* Al4PSb3 (R3m), V_Sb (q = 0) center (site 3 of 3), 32-atom cell, from the pure elements: r2SCAN meta-GGA defect formation energy 3.86 eV
* K2CuSb (Cmcm): DFT (PBEsol) formation energy per atom -0.28 eV atom⁻¹
* BiCo2F9 (P321), Cl_F center (next to 1 Co), 1 in 27: r2SCAN+rVV10 (remark: not the ground state; doubtful: the cells may differ in a second way, such as a distortion that only some of them made, so their differences needn't come from the stated change) N(E) within ~0.4 eV of EF 0.070 states/eV per atom, spin polarization near EF -76.74 %
* Na2CrF4 (P21/c), (010) surface, 9.4 Å film: HSE06 hybrid DFT ⟨dNN⟩ 2.048 Å, film thickness (nucleus to nucleus) 8.212 Å, minimum interatomic distance 1.971 Å
* Zr2PdH2, thin (100)-oriented layer, about 8 Å thick, with Br for the outermost H: DFT (PBEsol) thickness d from the bottommost to the topmost atom 8.563 Å, separation between a replacement atom and the closest atom in the rest of the thin film 2.714 Å
* Hf2TaMoSi2 (Pmn21): DFT (PBEsol) θD^el 411.4 K
* NiSb2 (Pa-3), (0 0 1) face, 9.3 Å film: DFT (PBEsol) N(E) within ~0.2 eV of EF 0.463 states/eV per atom
* CaWO4 (I4_1/amd), N_O center, 1 in 24: HSE06 hybrid DFT substitution energy E_sub 5.32 eV
* SrTl, thin (110)-oriented layer, about 8 Å thick, with Mg for the outermost Sr: DFT (PBEsol) (remark: doubtful) N(E) within ~0.2 eV of EF 0.720 states/eV per atom
* SrZn, thin (001)-oriented layer, about 12 Å thick, with Hg for the outermost Zn: DFT (PBEsol) N(E) within ~0.2 eV of EF 0.933 states/eV per atom
* NaCaP (F-43m), (1 1 0) face, 4.7 Å film: r2SCAN meta-GGA computed min. direct gap 1.722 eV
* Co3NiAl4 (P4/mmm), Cu substituting for Co (site 2 of 2), 1 in 12: DFT (PBEsol) N(E) within ~0.4 eV of EF 0.514 states/eV per atom, spin polarization near EF 0.74 %, largest local spin magnetic moment μ_spin 0.173 Bohr magnetons
* K2NaCrH6 (Fm-3m), (1 1 0) face, 11.4 Å film: HSE06 hybrid DFT largest local spin magnetic moment μ_spin 3.026 Bohr magnetons
* BaSr2Zn (P4mm): r2SCAN meta-GGA V/N 44.3 Å3/atom
* RbCl (R3m), Ba_Rb center (site 1 of 2), 1 in 14: HSE06 hybrid DFT computed width of the largest electronic gap close to EF 5.647 eV, largest local spin magnetic moment μ_spin 0.010 Bohr magnetons [measured: undoped RbCl (Fm-3m): band gap 8.3 eV]
* Ti4NbCN4 (R3m), V_Ti (q = 0) center (site 3 of 4), 40-atom cell: r2SCAN meta-GGA N(E) within ~0.4 eV of EF 0.351 states/eV per atom
* CaTaNbRu3 (I4/mmm): AM05 (remark: doubtful: it includes the strain energy of another functional's geometry) alloy formation enthalpy from the P4/mmm parent compounds CaNb2Ru3 and CaTa2Ru3 1.232 meV/atom
* Rh2CoAl4 (P4/mmm), Ni_Rh center (site 1 of 2), 1 in 8: DFT (PBEsol) N(E) within ~0.4 eV of EF 0.463 states/eV per atom, spin polarization near EF -0.35 %, total spin moment ms of the cell 0.573 Bohr magnetons, largest local spin magnetic moment μ_spin 0.448 Bohr magnetons
* AgAl4 (C2/m): MS0 N(E) within ~0.4 eV of EF 0.356 states/eV per atom
* In3GaP4 (I2_12_12_1), P_In (q = 0) center (site 2 of 3), 32-atom cell: DFT (PBEsol) (remark: doubtful) total spin moment ms of the cell 0.254 Bohr magnetons, largest local spin magnetic moment μ_spin 0.032 Bohr magnetons
* Mg2InAl3O8 (C2/m), V_Al (q = 0) center (6-fold site), 28-atom cell: DFT (PBEsol) total spin moment ms of the cell 3 Bohr magnetons, largest local spin magnetic moment μ_spin 0.374 Bohr magnetons
* InAl3As2Sb2 (P3m1): HSE06 hybrid DFT electron band mass 0.15 mₑ
* Zr5S2 (C2/c), (0 0 1) face, 6.4 Å film: DFT (PBEsol) E_vac − EF 3.61 eV
* Sn5Ge8Si (Cm), V_Ge (q = 0) center (site 1 of 8), 42-atom cell: BEEF-vdW N(E) within ~0.4 eV of EF 0.184 states/eV per atom